the formation of Mo(CH3NCH2)(N(CH3)2)3* and H* from Mo(N(CH3)2)4* on the (110) surface of Mo with Si preadsorbed at an areal density of 14.3 nm⁻² (slab cell with a surface area of 1.75 nm²) was studied in rev-vdW-DF2 (remark: this method missed its lab check on clean surfaces' barriers; it binds differently on the clean surface; the clean surface's cell may differ in width), where its energy of the transition state less that on the clean surface, both relative to the gas equals 2.88 eV.